Simulation summary

crystal	system	functional	remark	substitution energy E$_{sub}$ [eV]
fischesserite (AuAg$_{3}$Se$_{2}$)	phosphorus on the selenium site (PSe), 1 out of 8	WC	doubtful: it includes the strain energy of another functional's geometry	0.69